First-principles data

1. MgLa2CoO6 (R-3), Rh substituting for Co, 1 in 4: r2SCAN total magnetic moment per cell 4 Bohr magnetons, highest spin magnetic moment among all atomic sites 0.782 Bohr magnetons